Relaxed structures from a DFT study of the reaction O-H* + Sn(OMe)4 → O-Sn(OMe)3* + MeOH (first ligand exchange) on hydroxylated rutile SnO2(110), with 4.7 terminal OH and 4.7 bridging OH per nm²

They can include metastable forms and reference structures, such as a clean host or a free molecule. Learned potentials proposed many of the starting structures, and made any amorphous part.

A slab (C4H36O112Sn49), relaxed in r2SCAN+rVV10 with the first 90 atoms held:
201
Lattice="11.7086 0 0 4.0184 10.9974 0 0 0 35" pbc="T T F"
H 0.828 0.143 6.003
H 3.453 1.976 6.006
H 6.062 3.806 6
H 8.692 5.643 6.003
H 11.317 7.475 6.007
H 13.927 9.304 6.001
O 2.922 1.295 6.444
O 5.537 3.125 6.444
O 8.164 4.962 6.444
O 10.786 6.794 6.445
O 13.402 8.622 6.445
O 4.319 10.459 6.444
H 6.565 1.755 6.693
H 9.187 3.588 6.692
H 11.807 5.422 6.694
H 2.718 7.256 6.695
H 5.341 9.089 6.694
H 7.963 10.921 6.693
O 7.095 1.01 7.107
O 9.716 2.843 7.107
O 12.337 4.676 7.109
O 3.249 6.51 7.108
O 5.871 8.343 7.108
O 8.492 10.176 7.108
O 9.669 0.12 8.24
O 12.29 1.953 8.241
O 3.202 3.786 8.242
O 5.824 5.619 8.24
O 8.445 7.452 8.241
O 11.066 9.284 8.242
Sn 2.659 1.777 8.392
Sn 5.279 3.61 8.392
Sn 7.901 5.443 8.391
Sn 10.522 7.275 8.392
Sn 13.143 9.109 8.392
Sn 4.056 10.942 8.392
Sn 8.5 1.793 8.464
Sn 11.122 3.626 8.466
Sn 2.034 5.459 8.466
Sn 4.655 7.292 8.465
Sn 7.277 9.125 8.466
Sn 9.898 10.958 8.466
O 4.719 1.633 8.638
O 7.339 3.466 8.635
O 9.961 5.299 8.638
O 12.582 7.132 8.639
O 3.494 8.965 8.635
O 6.116 10.798 8.637
O 7.262 0.776 9.745
O 9.883 2.609 9.745
O 12.504 4.442 9.746
O 3.417 6.274 9.745
O 6.038 8.107 9.745
O 8.659 9.94 9.746
O 11.658 0.071 10.449
O 2.571 1.904 10.45
O 5.192 3.738 10.449
O 7.813 5.571 10.449
O 10.434 7.403 10.45
O 13.055 9.236 10.45
Sn 1.314 0.911 11.747
O 5.114 1.058 11.712
Sn 3.936 2.744 11.747
O 7.735 2.891 11.712
Sn 6.556 4.577 11.747
O 10.356 4.724 11.713
Sn 9.178 6.41 11.747
O 12.977 6.557 11.713
Sn 11.799 8.243 11.747
O 3.89 8.39 11.713
Sn 14.42 10.076 11.748
O 6.511 10.223 11.714
Sn 7.173 0.905 11.802
Sn 9.794 2.737 11.802
Sn 12.415 4.57 11.802
Sn 3.328 6.403 11.802
Sn 5.949 8.236 11.802
Sn 8.57 10.069 11.802
O 9.226 0.759 11.857
O 11.847 2.592 11.857
O 2.76 4.425 11.857
O 5.381 6.258 11.858
O 8.002 8.091 11.858
O 10.623 9.924 11.857
O 2.657 1.782 13.054
O 5.278 3.615 13.054
O 7.899 5.448 13.054
O 10.52 7.281 13.055
O 13.141 9.114 13.055
O 4.054 10.947 13.054
O 7.123 0.972 13.848
O 9.746 2.808 13.849
O 12.364 4.641 13.849
O 3.28 6.463 13.843
O 5.907 8.3 13.844
O 8.532 10.131 13.848
O 9.643 0.163 15.048
O 12.264 2.001 15.04
Sn 11.7 0.018 15.099
Sn 2.602 1.845 15.113
Sn 5.228 3.678 15.098
O 3.171 3.826 15.066
Sn 7.852 5.513 15.099
Sn 13.706 5.51 15.148
O 5.796 5.66 15.051
Sn 4.623 7.341 15.137
Sn 10.476 7.35 15.096
O 8.42 7.495 15.056
Sn 7.246 9.177 15.146
Sn 13.101 9.184 15.107
O 11.045 9.329 15.068
Sn 5.844 0.011 15.159
O 4.66 1.693 15.186
Sn 8.468 1.844 15.155
O 7.287 3.529 15.182
Sn 11.088 3.678 15.161
O 9.911 5.365 15.185
O 12.534 7.199 15.188
O 3.448 9.024 15.174
O 6.07 10.857 15.167
O 7.203 0.857 16.447
O 3.35 6.378 16.443
O 5.969 8.202 16.444
O 9.83 2.692 16.456
O 12.448 4.542 16.459
O 8.59 10.019 16.458
O 11.644 0.113 17.134
O 5.142 3.782 17.147
O 2.502 1.921 17.182
O 7.774 5.629 17.151
O 10.416 7.456 17.153
O 13.061 9.284 17.175
O 5.059 1.102 18.264
O 7.686 2.954 18.268
O 10.317 4.784 18.285
O 12.968 6.631 18.346
Sn 3.893 2.767 18.421
Sn 6.525 4.606 18.429
Sn 9.162 6.445 18.419
Sn 11.78 8.296 18.431
O 3.864 8.433 18.426
O 6.458 10.238 18.381
Sn 1.249 0.928 18.514
Sn 7.118 0.976 18.505
Sn 9.752 2.802 18.521
Sn 12.375 4.639 18.52
Sn 3.303 6.446 18.49
Sn 5.909 8.279 18.488
Sn 8.528 10.126 18.521
Sn 14.416 10.162 18.462
O 9.175 0.813 18.619
O 2.743 4.457 18.639
O 5.357 6.267 18.556
O 7.993 8.113 18.647
O 10.601 9.958 18.626
O 11.827 2.653 18.656
O 2.696 1.748 19.819
O 5.296 3.559 19.774
O 7.924 5.434 19.783
O 10.558 7.246 19.789
O 13.1 9.167 19.804
O 4.022 10.96 19.768
H 3.228 1.019 20.243
H 5.823 2.822 20.202
H 8.438 4.697 20.225
H 11.088 6.511 20.214
H 13.595 8.56 20.384
O 6.858 1.438 20.46
O 9.46 3.277 20.467
O 12.158 5.141 20.469
O 3.167 6.779 20.528
O 8.351 10.625 20.479
O 5.918 8.16 20.57
H 6.581 7.468 20.754
H 6.293 0.767 20.872
H 8.893 2.607 20.876
H 3.956 10.05 20.91
H 11.679 4.452 20.951
H 2.526 6.202 20.98
H 7.883 9.95 20.987
O 3.591 9.393 21.626
O 5.697 5.911 21.954
Sn 4.513 7.508 22.092
H 14.104 10.963 22.208
H 6.184 3.999 22.474
H 4.453 4.359 22.596
C 14.66 10.149 22.674
C 5.458 4.771 22.751
O 2.902 6.925 23.112
H 13.978 9.48 23.193
H 15.41 10.533 23.365
O 5.481 8.561 23.478
H 5.584 4.979 23.822
H 7.075 7.234 23.783
C 6.419 7.928 24.323
C 2.924 6.882 24.525
H 7.044 8.7 24.782
H 3.437 5.985 24.896
H 13.599 6.851 24.885
H 3.414 7.759 24.962
H 5.931 7.367 25.132

A slab (C4H36O112Sn49), relaxed in r2SCAN+rVV10 with the first 90 atoms held:
201
Lattice="11.7086 0 0 4.0184 10.9974 0 0 0 35" pbc="T T F"
H 0.828 0.143 6.003
H 3.453 1.976 6.006
H 6.062 3.806 6
H 8.692 5.643 6.003
H 11.317 7.475 6.007
H 13.927 9.304 6.001
O 2.922 1.295 6.444
O 5.537 3.125 6.444
O 8.164 4.962 6.444
O 10.786 6.794 6.445
O 13.402 8.622 6.445
O 4.319 10.459 6.444
H 6.565 1.755 6.693
H 9.187 3.588 6.692
H 11.807 5.422 6.694
H 2.718 7.256 6.695
H 5.341 9.089 6.694
H 7.963 10.921 6.693
O 7.095 1.01 7.107
O 9.716 2.843 7.107
O 12.337 4.676 7.109
O 3.249 6.51 7.108
O 5.871 8.343 7.108
O 8.492 10.176 7.108
O 9.669 0.12 8.24
O 12.29 1.953 8.241
O 3.202 3.786 8.242
O 5.824 5.619 8.24
O 8.445 7.452 8.241
O 11.066 9.284 8.242
Sn 2.659 1.777 8.392
Sn 5.279 3.61 8.392
Sn 7.901 5.443 8.391
Sn 10.522 7.275 8.392
Sn 13.143 9.109 8.392
Sn 4.056 10.942 8.392
Sn 8.5 1.793 8.464
Sn 11.122 3.626 8.466
Sn 2.034 5.459 8.466
Sn 4.655 7.292 8.465
Sn 7.277 9.125 8.466
Sn 9.898 10.958 8.466
O 4.719 1.633 8.638
O 7.339 3.466 8.635
O 9.961 5.299 8.638
O 12.582 7.132 8.639
O 3.494 8.965 8.635
O 6.116 10.798 8.637
O 7.262 0.776 9.745
O 9.883 2.609 9.745
O 12.504 4.442 9.746
O 3.417 6.274 9.745
O 6.038 8.107 9.745
O 8.659 9.94 9.746
O 11.658 0.071 10.449
O 2.571 1.904 10.45
O 5.192 3.738 10.449
O 7.813 5.571 10.449
O 10.434 7.403 10.45
O 13.055 9.236 10.45
Sn 1.314 0.911 11.747
O 5.114 1.058 11.712
Sn 3.936 2.744 11.747
O 7.735 2.891 11.712
Sn 6.556 4.577 11.747
O 10.356 4.724 11.713
Sn 9.178 6.41 11.747
O 12.977 6.557 11.713
Sn 11.799 8.243 11.747
O 3.89 8.39 11.713
Sn 14.42 10.076 11.748
O 6.511 10.223 11.714
Sn 7.173 0.905 11.802
Sn 9.794 2.737 11.802
Sn 12.415 4.57 11.802
Sn 3.328 6.403 11.802
Sn 5.949 8.236 11.802
Sn 8.57 10.069 11.802
O 9.226 0.759 11.857
O 11.847 2.592 11.857
O 2.76 4.425 11.857
O 5.381 6.258 11.858
O 8.002 8.091 11.858
O 10.623 9.924 11.857
O 2.657 1.782 13.054
O 5.278 3.615 13.054
O 7.899 5.448 13.054
O 10.52 7.281 13.055
O 13.141 9.114 13.055
O 4.054 10.947 13.054
O 7.128 0.968 13.847
O 9.751 2.801 13.848
O 12.369 4.634 13.848
O 3.282 6.468 13.847
O 5.904 8.302 13.848
O 8.525 10.133 13.847
Sn 5.846 0.008 15.149
Sn 11.7 0.017 15.103
O 9.645 0.164 15.06
Sn 2.61 1.846 15.1
Sn 8.469 1.844 15.15
O 12.264 1.995 15.056
Sn 5.235 3.682 15.1
O 3.18 3.825 15.067
Sn 7.85 5.513 15.105
O 5.799 5.663 15.052
Sn 10.474 7.344 15.098
O 8.417 7.493 15.061
Sn 13.096 9.179 15.098
O 11.039 9.327 15.054
O 4.67 1.696 15.188
O 7.291 3.527 15.176
Sn 11.085 3.675 15.16
O 9.906 5.359 15.179
Sn 13.71 5.509 15.157
O 12.532 7.194 15.178
Sn 4.624 7.345 15.155
O 3.447 9.03 15.181
Sn 7.245 9.176 15.154
O 6.066 10.859 15.176
O 7.192 0.875 16.449
O 12.443 4.52 16.447
O 3.365 6.361 16.448
O 9.809 2.692 16.462
O 5.982 8.204 16.456
O 8.587 10.05 16.455
O 10.395 7.442 17.145
O 13.026 9.291 17.149
O 11.651 0.12 17.164
O 2.545 1.927 17.158
O 5.184 3.776 17.156
O 7.768 5.594 17.168
O 10.305 4.766 18.271
O 12.93 6.616 18.265
O 3.858 8.445 18.277
O 5.081 1.115 18.425
Sn 3.895 2.81 18.411
O 7.668 2.914 18.38
Sn 9.151 6.438 18.426
Sn 11.775 8.273 18.425
Sn 14.408 10.11 18.422
O 6.502 10.289 18.364
Sn 7.134 0.939 18.497
Sn 1.298 0.952 18.47
Sn 9.75 2.793 18.529
Sn 6.525 4.608 18.479
Sn 12.366 4.634 18.507
Sn 3.284 6.471 18.51
Sn 5.915 8.294 18.515
O 10.604 9.931 18.536
Sn 8.548 10.116 18.517
O 9.221 0.784 18.635
O 11.822 2.618 18.634
O 2.721 4.484 18.579
O 5.367 6.295 18.642
O 7.985 8.112 18.619
O 2.622 1.89 19.771
O 5.197 3.675 19.769
O 7.938 5.407 19.811
O 10.548 7.233 19.777
O 13.172 9.092 19.779
O 4.091 10.896 19.809
H 8.471 4.674 20.237
H 11.075 6.503 20.214
H 13.686 8.361 20.227
H 4.618 10.156 20.229
O 7.096 0.903 20.541
H 3.203 1.605 20.54
O 9.549 3.3 20.479
O 12.128 5.103 20.458
O 3.021 6.939 20.459
O 5.682 8.759 20.469
H 5.228 3.025 20.555
O 8.467 10.298 20.551
H 7.72 0.201 20.81
H 11.58 4.432 20.892
H 2.473 6.267 20.889
H 5.175 8.072 20.925
H 7.756 9.745 20.913
H 9.069 2.636 20.993
O 4.536 1.962 21.504
Sn 5.662 0.329 22.143
H 3.313 3.498 22.13
O 10.968 9.8 22.072
H 9.751 8.128 22.372
H 2.542 0.058 22.499
H 11.499 7.887 22.535
C 4.035 2.799 22.563
C 10.68 8.588 22.734
H 6.916 9.35 22.846
H 4.854 3.348 23.029
C 7.033 10.375 23.228
O 6.733 1.552 23.287
H 3.542 2.196 23.328
O 8.371 10.694 23.498
H 10.593 8.718 23.819
H 6.457 10.447 24.156
H 7.802 0.111 24.365
C 7.24 1.044 24.506
H 7.922 1.786 24.93
H 6.44 0.854 25.232

A slab (C4H36O112Sn49), relaxed in r2SCAN+rVV10 with the first 90 atoms held:
201
Lattice="11.7086 0 0 4.0184 10.9974 0 0 0 35" pbc="T T F"
H 0.828 0.143 6.003
H 3.453 1.976 6.006
H 6.062 3.806 6
H 8.692 5.643 6.003
H 11.317 7.475 6.007
H 13.927 9.304 6.001
O 2.922 1.295 6.444
O 5.537 3.125 6.444
O 8.164 4.962 6.444
O 10.786 6.794 6.445
O 13.402 8.622 6.445
O 4.319 10.459 6.444
H 6.565 1.755 6.693
H 9.187 3.588 6.692
H 11.807 5.422 6.694
H 2.718 7.256 6.695
H 5.341 9.089 6.694
H 7.963 10.921 6.693
O 7.095 1.01 7.107
O 9.716 2.843 7.107
O 12.337 4.676 7.109
O 3.249 6.51 7.108
O 5.871 8.343 7.108
O 8.492 10.176 7.108
O 9.669 0.12 8.24
O 12.29 1.953 8.241
O 3.202 3.786 8.242
O 5.824 5.619 8.24
O 8.445 7.452 8.241
O 11.066 9.284 8.242
Sn 2.659 1.777 8.392
Sn 5.279 3.61 8.392
Sn 7.901 5.443 8.391
Sn 10.522 7.275 8.392
Sn 13.143 9.109 8.392
Sn 4.056 10.942 8.392
Sn 8.5 1.793 8.464
Sn 11.122 3.626 8.466
Sn 2.034 5.459 8.466
Sn 4.655 7.292 8.465
Sn 7.277 9.125 8.466
Sn 9.898 10.958 8.466
O 4.719 1.633 8.638
O 7.339 3.466 8.635
O 9.961 5.299 8.638
O 12.582 7.132 8.639
O 3.494 8.965 8.635
O 6.116 10.798 8.637
O 7.262 0.776 9.745
O 9.883 2.609 9.745
O 12.504 4.442 9.746
O 3.417 6.274 9.745
O 6.038 8.107 9.745
O 8.659 9.94 9.746
O 11.658 0.071 10.449
O 2.571 1.904 10.45
O 5.192 3.738 10.449
O 7.813 5.571 10.449
O 10.434 7.403 10.45
O 13.055 9.236 10.45
Sn 1.314 0.911 11.747
O 5.114 1.058 11.712
Sn 3.936 2.744 11.747
O 7.735 2.891 11.712
Sn 6.556 4.577 11.747
O 10.356 4.724 11.713
Sn 9.178 6.41 11.747
O 12.977 6.557 11.713
Sn 11.799 8.243 11.747
O 3.89 8.39 11.713
Sn 14.42 10.076 11.748
O 6.511 10.223 11.714
Sn 7.173 0.905 11.802
Sn 9.794 2.737 11.802
Sn 12.415 4.57 11.802
Sn 3.328 6.403 11.802
Sn 5.949 8.236 11.802
Sn 8.57 10.069 11.802
O 9.226 0.759 11.857
O 11.847 2.592 11.857
O 2.76 4.425 11.857
O 5.381 6.258 11.858
O 8.002 8.091 11.858
O 10.623 9.924 11.857
O 2.657 1.782 13.054
O 5.278 3.615 13.054
O 7.899 5.448 13.054
O 10.52 7.281 13.055
O 13.141 9.114 13.055
O 4.054 10.947 13.054
O 7.127 0.969 13.848
O 9.749 2.802 13.848
O 12.369 4.635 13.847
O 3.282 6.468 13.844
O 5.905 8.302 13.846
O 8.526 10.134 13.848
Sn 11.701 0.017 15.102
O 9.646 0.16 15.067
Sn 2.607 1.847 15.105
O 12.265 1.997 15.053
Sn 5.232 3.679 15.099
O 3.175 3.827 15.061
Sn 7.853 5.513 15.1
Sn 13.709 5.509 15.15
O 5.798 5.662 15.053
Sn 4.624 7.342 15.145
Sn 10.475 7.349 15.103
O 8.421 7.495 15.06
Sn 13.094 9.178 15.1
O 11.039 9.327 15.055
Sn 5.843 0.01 15.159
O 4.664 1.694 15.181
Sn 8.468 1.844 15.158
O 7.29 3.529 15.178
Sn 11.089 3.679 15.156
O 9.912 5.364 15.183
O 12.532 7.193 15.176
O 3.446 9.028 15.189
Sn 7.245 9.176 15.15
O 6.066 10.858 15.178
O 7.202 0.854 16.447
O 3.348 6.38 16.444
O 5.97 8.205 16.449
O 9.832 2.696 16.451
O 12.448 4.536 16.455
O 8.587 10.023 16.461
O 5.155 3.778 17.148
O 11.647 0.115 17.162
O 2.525 1.928 17.168
O 7.784 5.625 17.151
O 10.423 7.455 17.165
O 13.025 9.264 17.156
O 5.063 1.101 18.271
O 7.686 2.95 18.266
O 10.329 4.78 18.288
O 12.965 6.623 18.344
Sn 3.909 2.773 18.425
Sn 6.532 4.609 18.434
Sn 9.165 6.445 18.425
O 3.855 8.447 18.403
Sn 14.377 10.139 18.413
O 6.443 10.248 18.376
Sn 1.283 0.944 18.48
Sn 7.124 0.969 18.506
Sn 9.75 2.806 18.514
Sn 12.383 4.631 18.515
O 5.361 6.268 18.538
Sn 3.303 6.449 18.496
Sn 5.907 8.274 18.499
Sn 11.784 8.285 18.469
Sn 8.526 10.125 18.527
O 9.188 0.818 18.582
O 2.742 4.444 18.605
O 7.994 8.117 18.641
O 10.597 9.952 18.635
O 11.834 2.632 18.653
O 11.663 0.004 19.776
O 2.696 1.741 19.811
O 5.304 3.564 19.783
O 7.939 5.419 19.781
O 10.556 7.234 19.808
O 13.114 9.211 19.769
H 3.231 1.005 20.233
H 5.834 2.83 20.212
H 8.456 4.68 20.218
H 11.086 6.5 20.232
O 6.884 1.44 20.458
O 9.475 3.27 20.462
O 12.183 5.126 20.47
O 3.201 6.632 20.519
O 5.841 8.258 20.541
H 13.704 8.934 20.545
O 8.319 10.635 20.475
H 4.019 10.367 20.561
H 6.449 7.545 20.827
H 6.342 0.765 20.894
H 8.916 2.599 20.882
H 2.436 6.153 20.879
H 11.724 4.433 20.964
H 7.833 9.969 20.981
O 14.982 9.245 21.518
O 5.75 6.128 21.927
Sn 4.389 7.597 22.114
H 13.734 10.758 22.148
H 5.294 4.194 22.53
H 2.983 4.923 22.574
C 14.428 10.035 22.587
H 6.965 4.733 22.794
C 5.915 5.051 22.818
H 15.223 10.557 23.122
H 13.888 9.396 23.289
C 2.655 5.518 23.438
O 3.015 6.879 23.358
O 5.366 8.806 23.354
H 13.273 5.434 23.502
H 5.672 5.311 23.855
H 6.854 7.583 24.17
H 3.086 5.052 24.332
C 6.017 8.231 24.467
H 5.332 7.64 25.089
H 6.421 9.038 25.086

A slab (C4H36O112Sn49), relaxed in r2SCAN+rVV10 with the first 90 atoms held:
201
Lattice="11.7086 0 0 4.0184 10.9974 0 0 0 35" pbc="T T F"
H 0.828 0.143 6.003
H 3.453 1.976 6.006
H 6.062 3.806 6
H 8.692 5.643 6.003
H 11.317 7.475 6.007
H 13.927 9.304 6.001
O 2.922 1.295 6.444
O 5.537 3.125 6.444
O 8.164 4.962 6.444
O 10.786 6.794 6.445
O 13.402 8.622 6.445
O 4.319 10.459 6.444
H 6.565 1.755 6.693
H 9.187 3.588 6.692
H 11.807 5.422 6.694
H 2.718 7.256 6.695
H 5.341 9.089 6.694
H 7.963 10.921 6.693
O 7.095 1.01 7.107
O 9.716 2.843 7.107
O 12.337 4.676 7.109
O 3.249 6.51 7.108
O 5.871 8.343 7.108
O 8.492 10.176 7.108
O 9.669 0.12 8.24
O 12.29 1.953 8.241
O 3.202 3.786 8.242
O 5.824 5.618 8.24
O 8.445 7.452 8.241
O 11.066 9.284 8.242
Sn 2.659 1.777 8.392
Sn 5.279 3.61 8.392
Sn 7.901 5.443 8.391
Sn 10.522 7.275 8.392
Sn 13.143 9.109 8.392
Sn 4.056 10.942 8.392
Sn 8.5 1.793 8.464
Sn 11.122 3.626 8.466
Sn 2.034 5.459 8.466
Sn 4.655 7.292 8.465
Sn 7.277 9.125 8.466
Sn 9.898 10.958 8.466
O 4.719 1.633 8.638
O 7.339 3.466 8.635
O 9.961 5.299 8.638
O 12.582 7.132 8.638
O 3.494 8.965 8.635
O 6.116 10.798 8.637
O 7.262 0.776 9.745
O 9.883 2.609 9.745
O 12.504 4.442 9.746
O 3.417 6.274 9.746
O 6.038 8.107 9.745
O 8.659 9.94 9.746
O 11.658 0.071 10.449
O 2.571 1.904 10.45
O 5.192 3.738 10.449
O 7.813 5.57 10.449
O 10.434 7.403 10.45
O 13.056 9.236 10.45
Sn 1.314 0.911 11.747
O 5.114 1.058 11.712
Sn 3.936 2.744 11.747
O 7.735 2.891 11.712
Sn 6.556 4.577 11.747
O 10.356 4.724 11.713
Sn 9.178 6.41 11.747
O 12.977 6.557 11.713
Sn 11.799 8.243 11.747
O 3.89 8.39 11.713
Sn 14.42 10.076 11.748
O 6.511 10.223 11.714
Sn 7.173 0.904 11.802
Sn 9.794 2.737 11.802
Sn 12.415 4.57 11.802
Sn 3.328 6.403 11.802
Sn 5.949 8.236 11.802
Sn 8.57 10.069 11.802
O 9.226 0.759 11.857
O 11.847 2.592 11.857
O 2.76 4.425 11.858
O 5.381 6.258 11.858
O 8.002 8.091 11.858
O 10.623 9.924 11.857
O 2.657 1.782 13.054
O 5.278 3.615 13.054
O 7.899 5.448 13.054
O 10.52 7.28 13.054
O 13.141 9.114 13.054
O 4.054 10.947 13.054
O 7.131 0.967 13.844
O 9.756 2.799 13.847
O 12.365 4.638 13.847
O 3.28 6.475 13.849
O 5.897 8.307 13.848
O 8.523 10.129 13.844
O 3.177 3.829 15.048
O 5.798 5.667 15.041
Sn 5.847 0.009 15.138
Sn 11.699 0.018 15.096
O 9.644 0.163 15.056
Sn 8.469 1.845 15.146
Sn 2.616 1.853 15.106
O 12.269 1.998 15.067
Sn 5.234 3.684 15.099
Sn 7.845 5.511 15.113
Sn 10.471 7.344 15.099
O 8.413 7.492 15.066
Sn 7.24 9.176 15.149
Sn 13.094 9.178 15.1
O 11.038 9.327 15.051
O 4.672 1.692 15.175
O 7.294 3.526 15.169
Sn 11.086 3.678 15.158
O 9.903 5.359 15.187
Sn 13.711 5.51 15.155
O 12.53 7.195 15.182
Sn 4.622 7.344 15.161
O 3.445 9.031 15.186
O 6.068 10.865 15.187
O 7.193 0.871 16.445
O 12.445 4.524 16.447
O 8.593 10.044 16.443
O 9.814 2.688 16.457
O 3.364 6.358 16.455
O 5.982 8.207 16.459
O 5.178 3.778 17.134
O 10.384 7.45 17.149
O 11.639 0.125 17.152
O 2.576 1.953 17.173
O 7.745 5.588 17.182
O 13.014 9.295 17.152
O 10.301 4.767 18.264
O 12.928 6.62 18.269
O 3.851 8.449 18.283
O 6.501 10.296 18.34
Sn 1.295 0.965 18.429
O 5.088 1.103 18.424
O 7.682 2.908 18.384
Sn 9.136 6.434 18.423
Sn 11.767 8.272 18.435
Sn 14.404 10.111 18.418
Sn 7.133 0.949 18.489
Sn 3.93 2.829 18.461
Sn 9.753 2.794 18.519
Sn 6.492 4.595 18.512
Sn 12.361 4.643 18.503
Sn 3.285 6.468 18.52
Sn 5.908 8.306 18.52
Sn 8.545 10.114 18.492
O 9.217 0.782 18.643
O 11.826 2.626 18.624
O 2.709 4.478 18.617
O 7.985 8.124 18.642
O 10.599 9.935 18.558
O 5.361 6.319 18.655
O 2.62 1.828 19.803
O 5.244 3.632 19.767
O 7.938 5.412 19.819
O 10.538 7.22 19.776
O 13.17 9.098 19.783
O 4.091 10.913 19.787
H 8.47 4.683 20.242
H 11.066 6.484 20.203
H 13.684 8.362 20.225
H 4.621 10.178 20.213
H 3.12 1.203 20.361
O 9.582 3.289 20.478
O 12.103 5.099 20.46
O 2.995 6.94 20.467
O 5.69 8.808 20.468
O 8.38 10.464 20.526
O 7.145 0.826 20.572
H 7.77 0.095 20.747
H 5.172 2.731 20.901
H 11.539 4.427 20.87
H 2.425 6.272 20.875
H 9.131 2.602 20.985
H 5.21 8.121 20.951
H 7.756 9.863 20.971
O 4.829 2.066 21.623
O 10.92 9.558 21.842
Sn 5.737 0.156 22.091
H 3.638 3.639 22.204
H 11.626 7.751 22.473
H 7.394 2.801 22.645
C 4.15 2.793 22.663
H 9.915 8.026 22.842
C 10.899 8.508 22.785
H 8.615 1.54 22.947
H 3.427 2.123 23.123
O 8.174 10.569 23.135
C 7.701 2.007 23.345
H 4.866 3.136 23.411
O 6.683 1.07 23.583
H 11.179 8.85 23.79
H 7.964 2.485 24.294
C 8.199 10.533 24.552
H 8.89 9.77 24.93
H 7.192 10.283 24.898
H 4.475 0.496 24.987

A slab (H24O108Sn48), relaxed in r2SCAN+rVV10 with the first 90 atoms held:
180
Lattice="11.7086 0 0 4.0184 10.9974 0 0 0 35" pbc="T T F"
H 0.828 0.143 6.003
H 3.453 1.976 6.006
H 6.062 3.806 6
H 8.692 5.643 6.003
H 11.317 7.475 6.007
H 13.927 9.304 6.001
O 2.922 1.295 6.444
O 5.537 3.125 6.444
O 8.164 4.962 6.444
O 10.786 6.794 6.445
O 13.402 8.622 6.445
O 4.319 10.459 6.444
H 6.565 1.755 6.693
H 9.187 3.588 6.692
H 11.807 5.422 6.694
H 2.718 7.256 6.695
H 5.341 9.089 6.694
H 7.963 10.921 6.693
O 7.095 1.01 7.107
O 9.716 2.843 7.107
O 12.337 4.676 7.109
O 3.249 6.51 7.108
O 5.871 8.343 7.108
O 8.492 10.176 7.108
O 9.669 0.12 8.24
O 12.29 1.953 8.241
O 3.202 3.786 8.242
O 5.824 5.618 8.24
O 8.445 7.452 8.241
O 11.066 9.284 8.242
Sn 2.659 1.777 8.392
Sn 5.279 3.61 8.392
Sn 7.901 5.443 8.391
Sn 10.522 7.275 8.392
Sn 13.143 9.109 8.392
Sn 4.056 10.942 8.392
Sn 8.5 1.793 8.464
Sn 11.122 3.626 8.466
Sn 2.034 5.459 8.466
Sn 4.655 7.292 8.465
Sn 7.277 9.125 8.466
Sn 9.898 10.958 8.466
O 4.719 1.633 8.638
O 7.339 3.466 8.635
O 9.961 5.299 8.638
O 12.582 7.132 8.638
O 3.494 8.965 8.635
O 6.116 10.798 8.637
O 7.262 0.776 9.745
O 9.883 2.609 9.745
O 12.504 4.442 9.746
O 3.417 6.274 9.746
O 6.038 8.107 9.745
O 8.659 9.94 9.746
O 11.658 0.071 10.449
O 2.571 1.904 10.45
O 5.192 3.738 10.449
O 7.813 5.57 10.449
O 10.434 7.403 10.45
O 13.056 9.236 10.45
Sn 1.314 0.911 11.747
O 5.114 1.058 11.712
Sn 3.936 2.744 11.747
O 7.735 2.891 11.712
Sn 6.556 4.577 11.747
O 10.356 4.724 11.713
Sn 9.178 6.41 11.747
O 12.977 6.557 11.713
Sn 11.799 8.243 11.747
O 3.89 8.39 11.713
Sn 14.42 10.076 11.748
O 6.511 10.223 11.714
Sn 7.173 0.904 11.802
Sn 9.794 2.737 11.802
Sn 12.415 4.57 11.802
Sn 3.328 6.403 11.802
Sn 5.949 8.236 11.802
Sn 8.57 10.069 11.802
O 9.226 0.759 11.857
O 11.847 2.592 11.857
O 2.76 4.425 11.858
O 5.381 6.258 11.858
O 8.002 8.091 11.858
O 10.623 9.924 11.857
O 2.657 1.782 13.054
O 5.278 3.615 13.054
O 7.899 5.448 13.054
O 10.52 7.28 13.054
O 13.141 9.114 13.054
O 4.054 10.947 13.054
O 7.12 0.983 13.848
O 9.738 2.813 13.847
O 12.366 4.649 13.848
O 3.274 6.463 13.848
O 5.901 8.302 13.839
O 8.53 10.141 13.842
O 9.637 0.167 15.029
O 12.262 2 15.028
O 5.796 5.66 15.044
O 8.419 7.497 15.043
Sn 5.849 0.015 15.15
Sn 11.693 0.02 15.1
Sn 2.6 1.85 15.109
Sn 5.228 3.682 15.1
Sn 11.087 3.678 15.143
O 3.173 3.829 15.06
Sn 7.85 5.518 15.101
Sn 4.616 7.338 15.136
Sn 10.473 7.354 15.1
Sn 7.245 9.181 15.132
Sn 13.101 9.187 15.113
O 11.047 9.332 15.057
O 4.661 1.696 15.2
Sn 8.467 1.846 15.159
O 7.288 3.532 15.193
O 9.908 5.367 15.2
Sn 13.707 5.513 15.167
O 12.531 7.199 15.196
O 3.448 9.025 15.175
O 6.067 10.859 15.172
O 12.443 4.511 16.449
O 5.989 8.175 16.42
O 8.614 10.006 16.438
O 7.199 0.86 16.456
O 9.837 2.689 16.452
O 3.371 6.361 16.461
O 11.603 0.141 17.132
O 2.492 1.954 17.174
O 5.139 3.809 17.157
O 7.758 5.651 17.163
O 10.38 7.486 17.16
O 13.053 9.314 17.176
O 12.918 6.617 18.231
O 6.485 10.273 18.233
O 5.059 1.115 18.29
O 7.695 2.975 18.258
O 10.301 4.785 18.307
O 3.881 8.442 18.334
Sn 3.885 2.785 18.425
Sn 6.517 4.624 18.44
Sn 9.15 6.457 18.434
Sn 5.91 8.302 18.447
Sn 11.786 8.305 18.426
Sn 1.242 0.931 18.479
Sn 7.117 0.984 18.514
Sn 9.743 2.795 18.508
Sn 12.365 4.648 18.5
Sn 3.277 6.474 18.527
Sn 8.524 10.131 18.485
Sn 14.428 10.148 18.509
O 9.176 0.799 18.644
O 2.732 4.463 18.638
O 11.813 2.658 18.705
O 5.37 6.315 18.685
O 7.96 8.116 18.666
O 10.588 9.965 18.667
O 2.678 1.754 19.807
O 5.293 3.57 19.785
O 7.919 5.424 19.807
O 10.544 7.263 19.792
O 13.17 9.06 19.807
O 4.116 10.885 19.773
H 3.187 1.016 20.233
H 5.813 2.811 20.195
H 11.069 6.537 20.226
H 13.695 8.298 20.213
H 8.415 4.71 20.274
H 5.06 9.672 20.41
O 6.768 1.419 20.457
O 9.329 3.112 20.475
O 12.197 5.188 20.456
O 2.919 6.91 20.456
O 5.736 8.917 20.514
O 8.08 10.447 20.455
H 6.59 9.363 20.737
H 7.592 1.772 20.827
H 2.297 6.25 20.802
H 11.899 4.467 21.02
H 8.874 10.578 20.988
H 10.007 2.777 21.069
